| Formula | Space group | Case | experiment | Method | Remark | Result |
|---|---|---|---|---|---|---|
| La2IrPd3Ga4 | P-4m2 | - | - | PBEsol | - | N(E) within ~0.4 eV of EF 0.638 states/eV per atom |
| Co4NiAl3 | Cmmm | - | - | SevenNet-0 (machine-learned potential) | - | formation energy from the elements -0.43 eV atom⁻¹ |
| SrTl2SnCl6 | R3 | - | - | GW (G₀W₀@r2SCAN) | - | calculated widest gap in the density of states around EF 5.186 eV; calculated highest occupied to lowest unoccupied eigenvalue gap 5.186 eV |
| TaTi3P4 | C2 | - | - | r2SCAN | - | volume per atom 15.6 Å3/atom |
| YbBr2 | Pbca | Cl_Br (4-fold site), 1 of 16 replaced | - | HSE06 | - | volume change per atom -1.016 % |
| Ag3Cu4 | R3 | - | - | PBEsol | - | N(E) within ~0.4 eV of EF 0.289 states/eV per atom |
| Y6GaBi2 | P-62m | neutral Ga_i, 27-atom supercell, elemental reference states | - | r2SCAN+D3(BJ)-ATM | - | defect formation energy -0.37 eV |
| La2Au3Cu | Pmm2 | Cd_Au (next to 3 Au), 1 of 12 replaced | - | r2SCAN+rVV10 | - | substitution energy 0.71 eV |
| GaSn2Sb | I-42d | - | - | MS-B86bl | - | N(E) within ~0.2 eV of EF 0.045 states/eV per atom |
| YScIr(10-10) slab | P-62m | t_film = 12.2 Å | - | vdW-DF-C09 | - | N(E) within ~0.2 eV of EF 0.985 states/eV per atom |
| Li2SiTeSe2 | Cmc2_1 | - | - | HSE06 | - | volume per atom 25.1 Å3/atom |
| Au5Cu | P-62m | - | - | HSE06 | - | N(E) within ~0.2 eV of EF 0.251 states/eV per atom |
| GdZnPO(11-20) slab | R-3m | t_film = 3.9 Å | - | r2SCAN | - | net magnetization 1.75 μ_B/atom |
| Ba5Al5Si | P-6m2 | neutral V_Al (3-fold site), 44-atom supercell | - | PBEsol | doubtful | N(E) within ~0.4 eV of EF 0.514 states/eV per atom |
| Pb8S5Se3 | P-1 | - | - | HISS | - | calculated widest gap in the density of states around EF 0.995 eV; calculated highest occupied to lowest unoccupied eigenvalue gap 0.995 eV |
| Y8SbAs3Te4 | R-3m | neutral Sb_As, 32-atom supercell | - | PBEsol | - | N(E) within ~0.4 eV of EF 0.368 states/eV per atom |
| HfNb2Mo3 | P4/mmm | Ta_Nb, 1 of 8 replaced | - | PBEsol | - | substitution energy -0.10 eV |
| La3ScZn4 | P4/mmm | - | - | TM | - | N(E) within ~0.4 eV of EF 0.980 states/eV per atom |
| CsCeS2 | R-3m | - | - | PBEsol | - | net magnetization 0.25 μ_B/atom |
| Zr3O | P6_322 | Pd_Zr, 1 of 18 replaced | - | r2SCAN | - | cell parameter a 5.658 Å; lattice parameter c 5.171 Å; average bond length at the dopant site (2 nearest neighbors) 2.766 Å; volume change per atom -0.499 % |
| PtCu2(10-10) slab | P-3m1 | t_film = 4.6 Å | - | r2SCAN+D3(BJ)-ATM+SOC | - | work function φ 5.09 eV |
| Ra2Sn(111) slab | Fm-3m | t_film = 14.7 Å | - | r2SCAN | - | calculated band gap 0.19 eV |
| Ti4Hf3C3N4 | I4mm | O_N (site 2 of 4), x_O = 12.5% | - | HSE06 | - | N(E) within ~0.4 eV of EF 0.249 states/eV per atom |
| AuGaTe2 | P1 | neutral V_Te (site 4 of 4), 32-atom supercell, elemental reference states | - | BLYP | doubtful: it includes the strain energy of another functional's geometry | defect formation energy 0.47 eV |
| ordered In0.125Ga0.875P0.125Sb0.875 | Cm | neutral Sb_i, 32-atom supercell, elemental reference states | - | r2SCAN | doubtful | defect formation energy 3.27 eV |
| Sb2OS2 | Cmc21 | (100) surface, 3.9 Å film | - | HSE06 | - | E_surf 0.14 J m⁻² |
| LaAu2In2 | I4/mmm | - | - | MACE-MPA-0 (machine-learned potential) | - | bulk elastic modulus 75 GPa |
| Au7Zn2Ga2(010) slab | Imm2 | t_film = 6.2 Å | - | HISS | - | calculated band gap 0.00 eV |
| Nb3WMo6 | P2_1/m | - | - | HSE06 | doubtful: it includes the strain energy of another functional's geometry | formation energy from the elements -0.11 eV atom⁻¹ |
| LaFeAl11 | P-1 | neutral La_Al (next to 8 Al and 1 Fe), 26-atom supercell, elemental reference states | - | PET-MAD-S 1.6 (machine-learned potential) | - | defect formation energy 1.65 eV |
| BaZnOS(100) slab | Pca2_1 | t_film = 9.4 Å | bulk BaZnOS (orthorhombic): band gap = 3.9 eV | HSEsol | doubtful: differences from other cells or methods may come from unequal k-meshes, smearings or other settings | calculated band gap 3.19 eV |
| MnFe3Co | Imm2 | (100) surface, 6.0 Å film | - | PBEsol | doubtful | E_surf 3.32 J m⁻² |